DFT results

a-InGaZnO4 model prepared by cooling at 270 K/ps, O atom (neighbours Ga at 1.92 Å (which has 4 O), Zn at 2.03 Å (4 O), Zn at 2.07 Å (3 O), In at 2.12 Å (5 O); 2.48 Å from the defect) at an O vacancy (charge 0; the missing O was bonded to 2 In and 1 Zn; nearest metals Zn at 1.7 Å, In at 1.9 Å, In at 2.4 Å, Zn at 2.9 Å and Zn at 3.1 Å), 1 eV broadening, energy scale calibrated to ZnO's measured peak by r2SCAN with a full core hole (remark: such values missed their lab check; a learned potential made the glass) -> rising-edge energy at 0.25 Mb in the O K-edge absorption spectrum 531.89 eV, E_centroid (O K-edge XAS, 528–548 eV) 538.19 eV, O K-edge absorption peak energy (single peak) 537.6 eV